DFT results

HSE06+D3 gives TeI4 (tellurium tetraiodide) (I4_1/amd, tetragonal) (+2.4% equibiaxial strain in (001), other strain components zero) an energy relative to the unstrained cell of 1.169 meV/atom and a mean in-plane stress, positive in tension of 0.233 GPa. EAM (force field) predicts that WNi7 (P-6m2) (-1.5% uniaxial strain along [1-100]) has an energy relative to the unstrained cell of 0.475 meV/atom and a uniaxial stress, positive in tension of -1.308 GPa. PET-OMat-S (machine-learned potential) gives Ga4NP2As (Cm) (-1.5% uniaxial strain along [001]) an energy relative to the unstrained cell of 1.901 meV/atom and a uniaxial stress, positive in tension of -2.078 GPa. DFT-r2SCAN predicts that Ba2CdAs2 (Ibam, orthorhombic) ([001], [010] shear strain component = +1.5%) has an energy relative to the unstrained cell of 0.350 meV/atom and a shear stress of 0.228 GPa. PET-OMat-S (machine-learned potential) gives La2BiTe (Cmme, orthorhombic) ((001)-plane biaxial strain: +1.5%) an energy relative to the unstrained cell of 4.025 meV/atom and a mean in-plane stress, positive in tension of 1.190 GPa. SevenNet-0+D3(BJ) (machine-learned potential) predicts that CAuClSe (Cmcm, orthorhombic) (-1.5% equibiaxial strain in (010), other strain components zero) (remark: doubtful: it relaxed to a cell whose proportions differ from the given one's by over 8%) has an energy relative to the unstrained cell of 0.985 meV/atom and a mean in-plane stress, positive in tension of -0.316 GPa. MACE-MPA-0 (machine-learned potential) predicts that Cu2ZnGeSTe3 (Cm, monoclinic) ((001)-plane biaxial strain: +1.2%) has an energy relative to the unstrained cell of 1.273 meV/atom and a mean in-plane stress, positive in tension of 0.650 GPa. rVV10 gives BiAs7S12 (Pm, monoclinic) (+1.6% equibiaxial strain in (010), other strain components zero) an energy relative to the unstrained cell of 1.808 meV/atom and a mean in-plane stress, positive in tension of 0.736 GPa. DFT-r2SCAN predicts that Cu2GeSe3 (Cc) (+3.6% shear strain between [100] and [010]) has an energy relative to the unstrained cell of 2.990 meV/atom and a shear stress of 1.217 GPa. PET-OMAD-S+D3(BJ) (machine-learned potential) predicts that CaGa4O7 (C2/c, monoclinic) (under uniaxial strain of +1.5% in the [010] direction, other dimensions fixed) has an energy relative to the unstrained cell of 1.544 meV/atom and a uniaxial stress, positive in tension of 2.482 GPa. PET-MAD-S 1.6 (machine-learned potential) gives Ti8Fe6IrPt (I4/mmm, tetragonal) ((110)-plane biaxial strain: -1%) an energy relative to the unstrained cell of 2.712 meV/atom and a mean in-plane stress, positive in tension of -3.143 GPa. BEEF-vdW gives Sr3Ga2Cu2O5Se2 (I4/mmm) (+0.5% uniaxial strain along [100]) an energy relative to the unstrained cell of 0.065 meV/atom and a uniaxial stress, positive in tension of 0.343 GPa. DFT-r2SCAN predicts that BaSrAg2Au2Sn2Se8 (P2, monoclinic) ((001)-plane biaxial strain: -2%) has an energy relative to the unstrained cell of 2.794 meV/atom and a mean in-plane stress, positive in tension of -0.763 GPa. PET-MAD-S 1.6 (machine-learned potential) gives ZrSeS (P-4m2, tetragonal) (under uniaxial strain of +1% in the [100] direction, other dimensions fixed) an energy relative to the unstrained cell of 0.617 meV/atom and a uniaxial stress, positive in tension of 0.794 GPa. PET-MAD-S 1.6 (machine-learned potential) gives AlN (aluminum nitride) (Fm-3m, cubic) (under uniaxial strain of -2% in the [110] direction) an energy relative to the unstrained cell of 5.372 meV/atom and a uniaxial stress, positive in tension of -10.64 GPa. PET-OMat-S (machine-learned potential) gives Al6Si5 (R-3c) (-1% uniaxial strain along [0001]) an energy relative to the unstrained cell of 0.817 meV/atom and a uniaxial stress, positive in tension of -1.361 GPa. DFT-r2SCAN gives In2AlN2As (P3m1, trigonal) ((0001)-plane biaxial strain: +1%) (remark: doubtful) an energy relative to the unstrained cell of 1.991 meV/atom. SevenNet-l3i5 (machine-learned potential) predicts that MnCo7 (Fm-3m, cubic) ((001)-plane biaxial strain: +2%) has an energy relative to the unstrained cell of 3.544 meV/atom and a mean in-plane stress, positive in tension of 2.525 GPa. PET-OMat-S (machine-learned potential) gives ordered Rh5Sn0.5Ge2.5 (Pm, monoclinic) (+3% equibiaxial strain in (001), other strain components zero) an energy relative to the unstrained cell of 29.61 meV/atom and a mean in-plane stress, positive in tension of 9.880 GPa. DFT-r2SCAN gives BaMgAu (P-62m, hexagonal) (under uniaxial strain of +3% in the [11-20] direction) an energy relative to the unstrained cell of -2.636 meV/atom and a uniaxial stress, positive in tension of -0.241 GPa. MACE-MPA-0 (machine-learned potential) predicts that RhSn2 (Cmce) (+2% biaxial strain in the (010) plane) has an energy relative to the unstrained cell of 7.623 meV/atom and a mean in-plane stress, positive in tension of 2.854 GPa. DFT-PBEsol predicts that InBi (indium bismuthide) (P4/nmm, tetragonal) (under uniaxial strain of +2% in the [110] direction) has an energy relative to the unstrained cell of 1.817 meV/atom and a uniaxial stress, positive in tension of 0.915 GPa. DFT-r2SCAN gives ordered Hf0.75Zr0.25O2 (Amm2, orthorhombic) ((001)-plane biaxial strain: +2%) an energy relative to the unstrained cell of 16.18 meV/atom and a mean in-plane stress, positive in tension of 11.30 GPa. DFT-r2SCAN predicts that SrB2PbO6 (R-3) (+1.5% biaxial strain in the (0001) plane) has an energy relative to the unstrained cell of 3.230 meV/atom and a mean in-plane stress, positive in tension of 2.849 GPa. DFT-HSE06 predicts that NbCo2 (P6_3/mmc, hexagonal) (under uniaxial strain of -0.5% in the [0001] direction) (remark: doubtful) has an energy relative to the unstrained cell of 0.266 meV/atom and a uniaxial stress, positive in tension of -1.001 GPa. PBEsol+D3 gives GeI3 (R-3, rhombohedral) (+3% equibiaxial strain in (10-10), other strain components zero) an energy relative to the unstrained cell of 5.898 meV/atom and a mean in-plane stress, positive in tension of 0.720 GPa. PET-MAD-S 1.6 (machine-learned potential) gives Ta2Si (I4/mcm) (+1.6% uniaxial strain along [100]) an energy relative to the unstrained cell of 3.194 meV/atom and a uniaxial stress, positive in tension of 4.071 GPa. DFT-PBEsol gives K2Cd2STeSe (Cm) (+1.5% biaxial strain in the (001) plane, other dimensions held) an energy relative to the unstrained cell of 1.486 meV/atom and a mean in-plane stress, positive in tension of 0.641 GPa. DFT-PBEsol predicts that ScAg2O4 (I4_1/a, tetragonal) ((001)-plane biaxial strain: +2%) has an energy relative to the unstrained cell of 6.886 meV/atom and a mean in-plane stress, positive in tension of 5.017 GPa. DFT (LDA) predicts that α-BaCu2Se2 ((001)-plane biaxial strain: +3%) has an energy relative to the unstrained cell of 13.12 meV/atom and a mean in-plane stress, positive in tension of 3.275 GPa. r2SCAN+D4 predicts that CH7N7O4 (Pc, monoclinic) ((001)-plane biaxial strain: -0.75%) has an energy relative to the unstrained cell of 0.049 meV/atom and a mean in-plane stress, positive in tension of -0.128 GPa. DFT-r2SCAN gives NaSrSb (P6_3/mmc, hexagonal) (under uniaxial strain of +0.5% in the [1-100] direction) an energy relative to the unstrained cell of 0.039 meV/atom and a uniaxial stress, positive in tension of 0.092 GPa.